crystal & case & method & remark & result \\
\hline
the reaction MoO2(acac)2* → MoO2(CH3C(O)CC(CH3)O)(acac)* + H* on Mo(110) precovered with 9.1 CO per nm² & 1.75 nm² cell, acac: acetylacetonate & RPBE//rev-vdW-DF2 & - & transition-state energy referenced to the vapour-phase reactant 1.94 eV; transition-state energy relative to that on the clean surface, both referenced to the gas phase 3.98 eV \\
splitting of surface-bound Ni(CH$_{2}$CHCH$_{2}$)$_{2}$ into surface-bound Ni(CH$_{2}$CHCH$_{2}$)(CH$_{2}$CHCH) and H on the Ni/Si-terminated (111) face of NiSi already carrying 7.8 adsorbed nickel atoms per square nanometer & 1.16 nm² surface supercell & RPBE//rev-vdW-DF2 & the barrier may be far too high, as the path may not begin at the reactant's lowest pose; a lower path, on which other bonds change too, may exist & transition-state energy referenced to the vapour-phase reactant -0.98 eV \\
the reaction WOCl4* → WCl4* + O* on Si-terminated tetragonal WSi2(112) precovered with 3.2 N(CH3)2 per nm² & 1.24 nm² cell & r²SCAN+rVV10//rev-vdW-DF2 & the same calculation in rev-vdW-DF2 missed its lab check on clean surfaces' barriers; the barrier may be far too high, as the path may not begin at the reactant's lowest pose; the surface itself rearranges; the path may rise further; any barrier to entering the layer is left out; only an estimate, as no saddle converged & transition-state energy referenced to the vapour-phase reactant -0.95 eV \\
the reaction Ir(acac)(CO)2* → Ir(acac)(CO)* + CO* on Ir(211) precovered with 7.7 CO per nm² & 1.82 nm² cell, acac: acetylacetonate & rev-vdW-DF2 & this method missed its lab check on clean surfaces' barriers & transition-state energy referenced to the vapour-phase reactant -1.92 eV; transition-state energy relative to that on the clean surface, both referenced to the gas phase 2.42 eV \\
reaction NiCp(NO)* → Ni(cyclo[CCHCHCHCH])(NO)* + H* on Si-terminated NiSi2(111) precovered with 7.8 H per nm² & 1.15 nm² surface supercell & rev-vdW-DF2 & this method missed its lab check on clean surfaces' barriers; the surface itself rearranges; the layer rearranges into a higher form than its reference, and a lower one may exist & transition-state energy referenced to the vapour-phase reactant 0.96 eV \\
HCHO(ads) → CH$_{2}$(ads) + O(ads) on acetylacetonate-covered Ru(0001) (2.5 ligands/nm²) & 1.59 nm² cell, acac: acetylacetonate & RPBE//rev-vdW-DF2 & the barrier may be too high, as the path starts above the reactants' lowest state; any barrier to entering the layer is left out & transition-state energy referenced to the vapour-phase reactant 0.75 eV \\
reaction Rh(CH2CHCH2)(CO)2* → Rh(CH2CHCH)(CO)2* + H* on Si-terminated MnP-type RhSi(011) (axes b < a < c) precovered with 3.8 CH2CHCH2 per nm² & 1.58 nm² surface supercell & RPBE//rev-vdW-DF2 & the layer has a lower arrangement that the search missed; the barrier may be far too high, as the path may not begin at the reactant's lowest pose; the barrier may be too low, as DFT didn't follow the whole path; any barrier to entering the layer is left out & transition-state energy referenced to the vapour-phase reactant 2.09 eV \\
reaction Ti(CH3)2Cp2* → Ti(CH3)Cp2* + CH3* on Si-terminated C54-TiSi2(111) precovered with 13.2 H per nm² & 1.82 nm² surface supercell & RPBE//rev-vdW-DF2 & the layer has a lower arrangement that the search missed; the surface itself rearranges; counts from the reactant's rearranged layer; the top may be too high, as its layer is in a higher form than the reactant's; the search may have missed a lower arrangement of the layer; may include a further rebuilding of the surface; any barrier to entering the layer is left out; only an estimate, as no saddle converged & transition-state energy referenced to the vapour-phase reactant 1.17 eV \\
the reaction SiH2I2* → SiHI2* + H* on Si-terminated Mo3Si(110) precovered with 8.9 Cl per nm² & 1.35 nm² cell & optB88-vdW//rev-vdW-DF2 & the same calculation in rev-vdW-DF2 missed its lab check on clean surfaces' barriers; the barrier may be too high, as the path starts above the reactants' lowest state; the surface itself rearranges; the layer rearranges into a higher form than its reference, and a lower one may exist & transition-state energy referenced to the vapour-phase reactant 2.18 eV \\
reaction Al(C2H5)2(EtCp)* → Al(C2H5)2* + (EtCp)* on Al/Ru-terminated RuAl(110) & - & optB88-vdW//rev-vdW-DF2 & the same calculation in rev-vdW-DF2 missed its lab check & transition-state energy referenced to the vapour-phase reactant -2.90 eV \\
surface reaction SiH$_{4}$_ad → SiH$_{3}$_ad + H_ad on Si-terminated TaSi$_{2}$(10$\bar{1}$2) in the presence of 19.6 coadsorbed F per nm² & 1.53 nm² surface supercell & RPBE//rev-vdW-DF2 & the layer has a lower arrangement that the search missed; the surface itself rearranges; may include a further rebuilding of the surface; only an estimate, as no saddle converged; a reactant or product has no intact minimum & transition-state energy referenced to the vapour-phase reactant 2.97 eV \\
reaction ScCp2Cl* → Sc(cyclo[CCHCHCHCH])CpCl* + H* on Al/Sc-terminated Al3Sc(111) precovered with 3.4 CH3CH(CH2)CH3 per nm² & 2.03 nm² surface supercell & RPBE//rev-vdW-DF2 & - & transition-state energy referenced to the vapour-phase reactant 3.93 eV \\
reaction Ni(iPr-amd)2* → Ni(iPr-amd)* + iPr-amd* on Al/Ni-terminated NiAl(110) precovered with 3.0 C2H5 per nm² & 1.64 nm² cell, iPr-amd: N,N'-diisopropylacetamidinate & optB88-vdW//rev-vdW-DF2 & the same calculation in rev-vdW-DF2 missed its lab check on clean surfaces' barriers; the surface itself rearranges; any barrier to entering the layer is left out; DFT didn't follow the whole path & transition-state energy referenced to the vapour-phase reactant -1.58 eV \\
the reaction Si2Cl6* → 2 SiCl3* on Si-terminated NbSi2(10-12) precovered with 3.9 Si per nm² & 1.53 nm² cell & RPBE//rev-vdW-DF2 & the search may have missed a lower arrangement of the layer; DFT didn't follow the whole path & transition-state energy referenced to the vapour-phase reactant 1.13 eV \\
reaction Rh(cod)(Cp)* → Rh(cyclo[CH2CH2CHCHCH2CHCHCH])(Cp)* + H* on Rh(211) precovered with 7.9 NH per nm² & 1.78 nm² cell, cod: 1,5-cyclooctadiene & RPBE//rev-vdW-DF2 & any barrier to entering the layer is left out & transition-state energy referenced to the vapour-phase reactant 2.08 eV \\
the reaction Cu(P(CH3)3)(Cp)* → Cu(P(CH3)3)* + (Cp)* on Al-terminated θ-CuAl2(001) precovered with 21.9 Cu per nm² & 1.83 nm² cell & RPBE//rev-vdW-DF2 & the layer has a lower arrangement that the search missed; the saddle has no imaginary mode on a rigid slab; the layer is metastable & transition-state energy referenced to the vapour-phase reactant -0.77 eV; transition-state energy relative to that on the clean surface, both referenced to the gas phase -0.31 eV \\
reaction PtCl2(CO)2* → PtCl2(CO)* + CO* on Si-terminated PtSi(011) (axes b < a < c) precovered with 2.5 H per nm² & 1.58 nm² surface supercell & RPBE//rev-vdW-DF2 & a lower path, on which other bonds change too, may exist; any barrier to entering the layer is left out & transition-state energy referenced to the vapour-phase reactant 0.03 eV \\
reaction Co(acac)3* → Co(CH3C(O)CHC(CH2)O)(acac)2* + H* on Si-terminated CoSi2(111) precovered with 5.4 Cl per nm² & 1.49 nm² cell, acac: acetylacetonate & r²SCAN+rVV10//rev-vdW-DF2 & the same calculation in rev-vdW-DF2 missed its lab check on clean surfaces' barriers; any barrier to entering the layer is left out & transition-state energy referenced to the vapour-phase reactant -0.17 eV \\
Al(acac)(CH$_{3}$)$_{2}$(ads) → Al(CH$_{3}$)$_{2}$(ads) + acac(ads) on Ni(111) & acac: acetylacetonate & rev-vdW-DF2 & this method missed its lab check; DFT didn't follow the whole path & transition-state energy referenced to the vapour-phase reactant -0.57 eV \\
SiI$_{3}$N(CH$_{3}$)$_{2}$* → N(CH$_{3}$)$_{2}$* + SiI$_{3}$* on the Si-terminated HfSi(210) surface (b < c < a) & - & rev-vdW-DF2 & this method missed its lab check; it probably has a faster way to split; only an estimate, as no saddle converged & transition-state energy referenced to the vapour-phase reactant -2.34 eV \\
the reaction Si3H8* → SiH3SiH2* + SiH3* on Ru/Si-terminated CsCl-type RuSi(110) precovered with 3.1 PF3 per nm² & 0.97 nm² cell & rev-vdW-DF2 & this method missed its lab check on clean surfaces' barriers; the saddle has no imaginary mode on a rigid slab; the barrier may be too low, as DFT didn't follow the whole path & transition-state energy referenced to the vapour-phase reactant -1.24 eV; transition-state energy relative to that on the clean surface, both referenced to the gas phase 1.45 eV \\
CH$_{3}$CH$_{2}$CH$_{2}$CH$_{3}$* → CH$_{3}$CH$_{2}$CH$_{2}$CH$_{2}$* + H* on the Al-terminated Ni$_{2}$Al$_{3}$(10$\bar{1}$1) surface & - & RPBE//rev-vdW-DF2 & - & transition-state energy referenced to the vapour-phase reactant 1.33 eV \\
reaction CoCp2* → Co(Cp)* + (Cp)* on Co/Si-terminated CoSi(100) precovered with 6.4 Cl per nm² & 1.56 nm² surface supercell & rev-vdW-DF2 & this method missed its lab check on clean surfaces' barriers; any barrier to entering the layer is left out; DFT didn't follow the whole path & transition-state energy referenced to the vapour-phase reactant 0.16 eV \\